DFT results

| Formula | Space group | System | Theory | Remark | Result |
|---|---|---|---|---|---|
| the gas-phase dissociation MoO2Cl(NEt2)⁻ → MoOCl(NEt2) + O⁻ | - | - | ωB97M-V//ωB97X-D3(BJ) | not checked against measurements; a ground state's spin is unsure | dissociation energy D_0 6.59 eV |
| cubic GaAs (gallium arsenide) | F-43m, No. 216 | As recoil, E_PKA = 15.7 eV, one run, T = 0 K, 144 atoms, CN = 4 (Ga), initial velocity along [0.17 -1 0.01], 48° off the PKA→bonded neighbor vector, impact parameter b = 1.6 Å to Ga 4.4 Å ahead | RPBE on r2SCAN geometries | not checked against measurements | excess energy of the relaxed damaged cell over the undamaged cell 6.92 eV |
| gaseous Ga(tBu)3 | - | name: tris(tert-butyl)gallium | r2SCAN-D4//ωB97X-D3(BJ) | not checked against measurements | first adiabatic ionization energy 6.92 eV; electron affinity (adiabatic) 0.46 eV; anion vertical electron detachment energy (VEDE) 1.06 eV |
| Pca2_1 Hf0.5Zr0.5O2 (101) slab in vacuum (4 cation layers) | - | polar c axis, alternating Hf/Zr planes, (1×2) surface cell, 1 O²⁻ added to the positive face and as many removed from the negative face per 74 Å² | HSE06 on r2SCAN+rVV10 geometries | not checked against measurements; it may have no barrier to the lower form; only metastable; the k-mesh can miss a band edge | ionization potential (IP) on the positive-polarization side 6.98 eV; ionization potential of the negatively polarized surface 6.78 eV; electron affinity χ of the positively poled surface 2.25 eV; electron affinity (EA) on the face with negative polarisation charge 2.05 eV; calculated band gap (counting any surface states) 4.73 eV |
| the aqueous cleavage of the In-O bond of In(OH)2(H2O)-OIn(OH)2(H2O) (a cluster model of In2O3) by H3PO4 | - | 3 further explicit waters, etchant at 1 mol/L, an alternative to the lowest path found, a path on which the metal first binds the new group | PBE0-D3(BJ)/SMD//B3LYP-D4 | this method missed its lab check; the metal has fewer neighbors than in many solids, so may react far more easily than its film; the metal may hold too few waters; ωB97M-V's barriers on metals are below measured ones; forms with a further bridge, which can be much lower, were left out | overall free-energy barrier ΔG‡ (25 °C, largest climb from the reactants or any earlier minimum) 37.9 kJ/mol |
| In-Ga-Zn oxide (amorphous, 1:3:6 metal atomic ratio) | - | Zn atom (with a share of the trapped electrons; neighbours O at 1.97, 2.00 and 2.01 Å; nearest metal Zn at 2.60 Å; 3.12 Å from the defect) at an O vacancy holding one H (charge -1; as H on metal; the missing O was bonded to 1 Ga and 3 Zn; nearest metals Ga at 1.7 Å, Zn at 2.0 Å, Zn at 2.7 Å, Zn at 3.1 Å and Zn at 3.2 Å) | DFT (r2SCAN) | a learned potential made the glass; it may ionize in a larger cell; metals trap two of the electrons, and in HSE06 such forms are almost never as stable as charge +1 | gain ΔN_s in sphere-integrated s-state occupation, referenced to the same atom in the defect-free system 0.07 |
| rutile germanium dioxide | P4_2/mnm, No. 136 | oxygen divacancy (V(O)–V(O)), lowest-energy structure taken separately for each charge | DFT (r2SCAN) | not checked against measurements | relaxation volume (charge state +2, electron reservoir at the VBM) 3.6 Å³; relaxation volume (charge state +2, electron reservoir at the CBM) 20.1 Å³; slope of defect formation energy vs. (001) biaxial tensile strain, charge state +2, Fermi level at VBM -207 meV/%; rate of change of formation energy with axial tensile strain, stress applied along [100] only, charge +2, electron chemical potential at the valence band maximum -55 meV/% |
| low-density a-InGaZnO4 (ρ = 5.53 g/cm³) | - | In atom (bonded to 6 O; 3.83 Å from the defect) at interstitial H (charge -1; as H on metal; nearest metals Zn at 1.6 Å, Ga at 2.0 Å, Zn at 3.0 Å, Zn at 3.1 Å and In at 3.2 Å) | DFT (r2SCAN) | not checked against measurements; a learned potential made the glass; usually not the lowest form at this charge; without the cell's charged background, about 0.2 eV higher per unit of positive charge; with the core hole its sign may differ | initial-state ΔBE(In 1s) vs. the In mean in the defect-free film -0.30 eV; In 1s BE shift (initial state only, same atom, defective minus pristine) -0.08 eV |
| N3≡Ga• dangling bond near the Si3N4/Al0.25Ga0.75N polar-face interfaces | - | 0.6 Å into the Al0.25Ga0.75N from interface 1, the metal face, (0001), of Al0.25Ga0.75N against Si3N4, total charge 0, reaction: Ga-H + HF → Ga-F + H2 | hybrid DFT (HSE06) | one path at one site in one model; the bonds that change differ from those named; a doubtful saddle; no saddle lies above both ends; not checked against measurements | energy at the top of the reaction barrier, taking the isolated uncharged passivated site plus HF in vacuum as zero 2.09 eV |
| clean Ru(0001) | - | surface Ru atom (bonded to 9 Ru, and to Cl and Ti of the adsorbate; 0.1 Å above the adsorbate-free surface's top heavy atom; one of 2 alike) beside the adsorbed product of the step TiCl3* → TiCl2* + Cl* (earlier: TiCl4 dissociates at its bond to Cl), adsorbate coverage of 0.99 per nm² | PBEsol ΔSCF on r2SCAN+rVV10 geometries | its lab check passed, but had no case like this; the product may have lower forms | E_B(Ru 3d5/2) (E_F = 0, calibrated to one experimental line) 279.78 eV; ΔBE(Ru 3d5/2) vs. the substrate peak -0.21 eV |
| breakup of surface-bound CCHC into adsorbed CHC and a C adatom on the (111) face of rhodium already carrying 13.9 oxygen atoms per square nanometer | - | surface cell area 1.01 nm² | optB88-vdW//rev-vdW-DF2 | the same calculation in rev-vdW-DF2 missed its lab check on clean surfaces' barriers; the surface itself rearranges; the layer rearranges into a higher form than its reference, and a lower one may exist; an adsorbed state may be short-lived; the saddle has no imaginary mode on a rigid slab; the barrier may be too low, as DFT didn't follow the whole path | forward barrier E_a,fwd, referenced to the adsorbed reactant 2.03 eV |
| gas-phase dissociative electron attachment e⁻ + SbH2(NHMe) → SbH2⁻ + NHMe | - | - | r2SCAN-D4//ωB97X-D3(BJ) | not checked against measurements | thermochemical onset at 0 K 0.80 eV |
| Si(100)-(2×1), with one H on each dimer atom | - | etch step (*Si)2(*SiH)SnF + HF(g) → (*Si)2SnF2 + *SiH2 (HF breaking the Sn-Si dimer bond; Sn in place of the reacting Si atom), 1.18 nm² cell | transition-state theory on rev-vdW-DF2//r2SCAN+rVV10 | r2SCAN+rVV10 missed its lab check on barriers | common logarithm of the rate in s⁻¹ per empty site for crossing the barrier from the gas at 1 Torr and 25 °C -7.5; common logarithm of the rate in s⁻¹ per empty site for crossing the barrier from the gas at 1 Torr and 250 °C -2.9; common logarithm of the rate in s⁻¹ per empty site for crossing the barrier from the gas at 1 Torr and 600 °C -0.4; log10 of the rate constant in s⁻¹ for reaction from the adsorbed state at 25 °C -6.7; log10 of the rate constant in s⁻¹ for reaction from the adsorbed state at 250 °C 1.8; log10 of the rate constant in s⁻¹ for reaction from the adsorbed state at 600 °C 6.3 |
| hexagonal NiMoP2 | P6_3/mmc, No. 194 | after r2SCAN structural relaxation | HSE06 + Boltzmann transport with a constant mean free path | the same calculation in r2SCAN missed its lab check; the mean Hall coefficient's sign depends on the scattering that is assumed | ordinary R_H (B ∥ a, B → 0, 295 K) 3.37 ×10⁻¹⁰ m³/C; ordinary Hall coefficient R_0 in the low-field limit (T = 295 K, H ∥ c, negative for electrons) -13.1 ×10⁻¹⁰ m³/C; ordinary ⟨R_H⟩ (295 K, B → 0, orientation average) -2.12 ×10⁻¹⁰ m³/C |
| cyclo[CH2CH2CH2CH2CH]* → cyclo[CH2CH2CH2CHCH]* + H* on Al/Co-terminated CoAl(110) | - | - | rev-vdW-DF2 | - | length of the breaking C-H bond in the transition state 1.44 Å; absolute value of the transition-state imaginary frequency, frozen slab 676 1/cm; net charge on the adsorbate at the saddle point (Bader partitioning) -0.56 e; zero-point energy correction to the forward activation energy -0.08 eV |
| Cu self-diffusion along the coincidence interface of Cu(111) with bcc Ta(110) | - | near-coincidence match 14:10, rotated through 10.2°, Ta layer strained in plane by 3.1% and -2.7% | DFT (r2SCAN) | this method missed its lab check; an idealized interface | Cu vacancy formation energy 0.49 eV; energy of formation of a Cu self-interstitial 1.82 eV |
| B1 tantalum carbide | - | - | optB88-vdW//rev-vdW-DF2 | not checked against measurements | harmonic-level free energy change on formation from the elements at 200 °C -0.664 eV/atom; harmonic-level free energy change on formation from the elements at 300 °C -0.663 eV/atom; harmonic-level free energy change on formation from the elements at 400 °C -0.662 eV/atom |
| reaction of Ge(OH)3-OH with the HF2⁻ ion in water that breaks the Ge-O bond | - | 3 additional explicit water molecules, 1 M etchant, associative mechanism | r2SCAN-D4/SMD//B3LYP-D4 | this method missed its lab check | overall free-energy barrier ΔG‡ (25 °C, largest climb from the reactants or any earlier minimum) 22.9 kJ/mol; log10 k (Eyring, per bond, k in s⁻¹, 25 °C, 1 M etchant) 8.8 |
| SiHCl2(ads) → SiCl2(ads) + H(ads) on CoSi2(110) with mixed Co/Si termination | - | - | rev-vdW-DF2 | not checked against measurements | reaction energy with each species adsorbed separately 0.01 eV |
| otherwise clean Si(001)-2×1 | - | reaction PH2* → PH* + H* (decomposition of an adsorbed fragment; the group's H moves to a surface Si atom that is two bonds from its site, and its P atom bonds to a surface Si atom that is two bonds from its site) at the two atoms of one dimer (Ge-PH2 and Ge-H), 2.36 nm² cell | r2SCAN+rVV10 | a bare dimer is flat rather than buckled in some state | ΔZPE‡ -0.11 eV; ZPE(final state) − ZPE(initial state) 0.00 eV |
| the reaction Mo((CH3)3CNH)(NH)* → Mo((CH3)3CN)(NH)* + H* on Mo/N-terminated β-Mo2N(001) | - | - | rev-vdW-DF2 | this method puts whole depositions too far uphill; the program warned about an electronic state | reaction energy with each species adsorbed separately -0.45 eV |
| Σ9 (221)[1-10] symmetric tilt grain boundary in fluorite NiSi2 | - | - | DFT (r2SCAN) | - | maximum interstitial hole radius (hole center to nearest nucleus) 2.54 Å |
| aqueous [Pb(NH3)(OH)(H2O)2]⁺ | - | distorted seesaw, singlet | ωB97M-V/SMD//B3LYP-D4 with no outer waters | - | HOMO level -9.762 eV; E_LUMO (possibly a diffuse state) 0.689 eV; implicit-solvent free energy of solvation -328.9 kJ/mol; μ about the COM 5.51 D |
| amorphous indium gallium oxide with an atomic In:Ga ratio of 2:1 | - | In atom (bonded to 5 O; 2.97 Å from the defect) at an O vacancy holding one H (charge +1; as H on metal; the missing O was bonded to 1 In and 2 Ga; nearest metals Ga at 2.1 Å, Ga at 2.5 Å, In at 3.1 Å, Ga at 3.2 Å and Ga at 3.6 Å) | HSE06 on r2SCAN geometries | such values missed their lab check, which had only other elements; a learned potential made the glass | quadrupole coupling constant C_Q of ¹¹⁵In 276 MHz |